Calculations on Zn6ZrY in P-6m2, No. 187 with DFT-PBEsol yield a lowest zone-center optical phonon frequency (negative if imaginary) of 41.62 cm-1.

Calculations on ordered Ga1.5Al1.5P2Bi in Pmm2, No. 25 with PET-MAD-S 1.6 (machine-learned potential) yield a lowest zone-center optical phonon frequency (negative if imaginary) of 41.44 cm-1, an orientation-averaged phonon thermal conductivity at 300 K of 11.53 W/m·K and an isotropic average of the lattice thermal conductivity tensor at 300 K in the absence of isotopic disorder of 11.62 W/m·K.